DFT results

Compound  Space group  Case  Functional  Remark  Result
Sr2Au2Bi  Cmmm  -  DFT (PBEsol)  -  density of states within about 0.2 eV of the Fermi level 0.272 states/eV per atom
ScGeO  P4/nmm  (100) surface, 5.5 Å film  HSE06 hybrid DFT  doubtful  density of states within about 0.2 eV of the Fermi level 0.166 states/eV per atom
BaIr2Sn2  I4/mmm  (101) surface, 4.2 Å film  DFT (PBEsol)  -  density of states within about 0.2 eV of the Fermi level 0.452 states/eV per atom
Ba2Au3  R-3m, No. 166  (11-20) facet, 11.9 Å thin film  WC  -  density of states within about 0.2 eV of the Fermi level 0.480 states/eV per atom
Ag2Cu  Fmmm  (110) surface, 7.6 Å film  BEEF-vdW  -  density of states within about 0.2 eV of the Fermi level 0.293 states/eV per atom
YPd2ZnGa2  P-3m1, No. 164  (10-10) facet, 11.0 Å thin film  HISS  -  density of states within about 0.2 eV of the Fermi level 0.412 states/eV per atom
Si3CSn2  Cm, No. 8  -  DFT-LDA  -  density of states within about 0.2 eV of the Fermi level 0.082 states/eV per atom
Ni4Cu  I4/m, No. 87  (1 1 0) facet, 7.8 Å thin film  HSE12s  doubtful: the cells may be in different spin or electronic states, so their differences needn't come from the stated change  density of states within about 0.2 eV of the Fermi level 0.210 states/eV per atom; spin polarisation near the Fermi level -2.86 %; largest spin moment on one atom 1.065 μB
LaPtGa2Al  Imm2, No. 44  (1 0 0) facet, 4.3 Å thin film  DFT (PBEsol)  -  density of states within about 0.2 eV of the Fermi level 0.869 states/eV per atom
SrInP  P4/nmm, No. 129  -  HSE06 hybrid DFT  -  density of states within about 0.2 eV of the Fermi level 0.161 states/eV per atom
RhNiP  P4/nmm, No. 129  (1 0 0) facet, 6.9 Å thin film  DFT (PBEsol)  -  density of states within about 0.2 eV of the Fermi level 0.492 states/eV per atom
Np2Pt2In  P4/mbm  (100) surface, 11.4 Å film  r2SCAN+SOC  -  density of states within about 0.2 eV of the Fermi level 0.834 states/eV per atom; largest spin moment on one atom 3.871 μB; largest orbital moment on one atom, in size 1.521 μB